Simulation summary

formula	space group	case	theory	remark	result
Mo₃Si	Pm3̄n, #223	vacancy-mediated migration of In, replacing molybdenum, with a molybdenum-site vacancy as its partner	r²SCAN	-	QB(In, TS) from Bader charge analysis 0.28 e; magnetic moment of In at the transition state 0 μ_B; relaxation volume at the saddle point 3.6 Å³; minimum In-Si distance at the transition state 2.72 angstrom; minimum In-Mo distance at the transition state 2.78 angstrom
Cl-decorated Σ9 (114)[11̄0] symmetric tilt grain boundary in bcc W	-	interstitial segregant, 1.17 atoms/nm² of boundary	PBEsol with spin–orbit coupling + Landauer transport	the same calculation in r2SCAN missed its lab check on pure metals' clean boundaries; may not be converged	solute-induced increase in specific grain boundary resistance 0.14 fΩ m²; AR 1.74 fΩ m²; mean probability of electron backscattering at the interface 58.4 %; Landauer conductance per unit cross-sectional area 0.3360 ×10¹⁵ S/m²
hydroxylated monoclinic HfO₂(001) surface (7.6 bridging OH/nm²)	-	O atom (bonded to C, and to Hf of the surface) of intact adsorbed acetylacetone (enol), areal coverage of 0.95 per square nanometer	PBEsol ΔSCF on r²SCAN+rVV10 geometries	its lab check passed, but had no case like this; at best metastable, as a reacted form is lower	binding energy Eb of the oxygen 1s level with respect to the vacuum level of the surface without adsorbates (calibrated to one measured line) 536.96 eV; O 1s BE shift from the substrate signal 1.56 eV
unsupported thin film of zincblende GaN (F-43m) cut parallel to (110), 10 cation layers thick	-	planes indexed in a 4.5 × 4.5 × 4.5 Å lattice, (2×2) surface mesh, loading of 3 HF/57 Å² on each face	one-shot HSE06 on r²SCAN+rVV10 orbitals and geometries	not checked against measurements; sensitive to the arrangement of H	ionisation energy change ΔIE from the bare film (bulk band-edge reference, two-face average) 1.31 eV
β-SiC	-	Ag_Si center, 3C phase, defect charge -1, total spin 1, near-C3v symmetry	r²SCAN on HSE06 geometries	-	net spin magnetization summed over all Ag sites 0.33 electrons; net spin magnetization summed over all C sites 1.54 electrons; net spin magnetization summed over all Si sites 0.13 electrons
β-Ga₂O₃	-	Hf_Ga–Fe_Ga center, lowest formation energy configuration for each q	DD-r²SCAN	not checked against measurements	relaxation volume in charge state 0 12.7 Å³
C_i near the interface of nitrided SiO₂ with polar-face 4H-SiC	-	5.5 Å into the amorphous SiO2 from interface 1, the Si face, (0001), of 4H-SiC against nitrided SiO2, bonded to 1 O + 1 Si at charge +2, bonded to 1 O + 2 Si at charge -1	TASK	one site in one model; includes a wider rearrangement of the stack; the same calculation in HSE06 missed its lab check	+2/0 trap level above the valence band edge of 4H-SiC 0.13 eV
the gas-phase dissociative ionization e⁻ + MnCp(CO)2(CNMe) → MnCp(CO)2⁺ + CNMe + 2 e⁻	-	CNMe: methyl isocyanide	ωB97M-V//ωB97X-D3(BJ)	far from the other functionals; the double hybrid and the other functionals disagree; a ground state's spin is unsure	thermochemical reaction threshold ΔE(0 K) 8.35 eV
AlN	-	Ca_Al center, charge 0, spin 1/2, about Cs symmetry, nucleus: Al with 4 N at 1.86 to 1.94 Å, 1.94 Å from the atom with the most spin	r²SCAN on HSE06 geometries	the isotropic part lacks core polarization	a_iso(²⁷Al) -20.9 MHz; axial part b of the aluminum-27 hyperfine interaction (A∥ = A_iso + 2b) 0.69 MHz
oxidative addition reaction RhH(CO)₃ + Si₂H₆ → RhH(SiH₃)₂(CO)₃ in the gas phase	-	-	PBE0-D3(BJ)//ωB97X-D3(BJ)	the same calculation in ωB97M-V missed its lab check on transition metals' reaction enthalpies	enthalpy of reaction at 298 K -98.7 kJ mol⁻¹
bare cubic TaN(100), distorted	-	surface Ta atom (bonded to 5 N, and to N of the adsorbate; 0.6 Å below the adsorbate-free surface's top heavy atom; one of 2 alike) beside intact adsorbed N2H4, coverage 0.65 per nm²	r²SCAN ΔSCF on r²SCAN+rVV10 geometries	its lab check passed, but had no case like this; the thin slab distorts; the surface is metastable, as it has a lower form; the slab is probably too thin, so it may be 0.4 eV off; its calibration, in a metal, may not carry over	Ta 4f7/2 binding energy (referenced to the Fermi level, calibrated to one measured line) 23.78 eV
amorphous In-Ga oxide (In:Ga = 2:1)	-	O atom (bonded to 3 In and 1 Ga at 1.93 to 2.26 Å), defect-free, quenched sample 4	LAK on r²SCAN geometries	such values missed their lab check; a learned potential made the glass	C_Q(¹⁷O) -2.22 MHz
CH₃/Si(111) (1 ML, atop)	-	surface Si atom (bonded to 3 Si, and to F of the adsorbate; 2.0 Å below the adsorbate-free surface's top heavy atom) beside reacted F2 (split into CH3F (with CH3 from the slab, with no bond to the surface) and F (on Si)), areal coverage of 0.87 per square nanometer	r²SCAN+rVV10	other products may be lower	r(Si-Si) 2.35 angstrom; bond length between surface Si and adsorbate F 1.64 angstrom
GaAs	-	Au_Ga center, spin-polarized, total moment 2 μB at charge state 0 and 1 μB at charge state -1	r²SCAN	the spin is unsure; such barriers missed their lab check, and real ones can be far lower	non-radiative electron-capture barrier by Marcus theory, starting from charge state 0 0.88 eV; Marcus hole-capture barrier, q = -1 0.16 eV
orthorhombic (Pca2_1) Hf₀.₅Zr₀.₅O₂(001) ferroelectric capacitor with W(110) electrodes at zero bias	-	tFE = 8 cation layers, cation-ordered, W (bcc) strained to the FE, abrupt interfaces, single domain, P referenced to Fm-3m fluorite	r²SCAN+rVV10	not checked against measurements	out-of-plane E-field in the film (negative if depolarizing) 2.7 MV/cm
gaseous SiCl3(dmae)	-	name: trichloro(2-dimethylaminoethoxy)silane	G0W0@ωB97X-D3(BJ)//ωB97X-D3(BJ)	not checked against measurements	ionization energy of occupied level 22, counted from the highest, degenerate levels grouped 21.8 eV; ionization energy of occupied level 23, counted from the highest, degenerate levels grouped 23.2 eV; ionization energy of occupied level 24, counted from the highest, degenerate levels grouped 24.4 eV; ionization energy of occupied level 25, counted from the highest, degenerate levels grouped 25.1 eV; ionization energy of occupied level 26, counted from the highest, degenerate levels grouped 26.1 eV; ionization energy of occupied level 27, counted from the highest, degenerate levels grouped 28.9 eV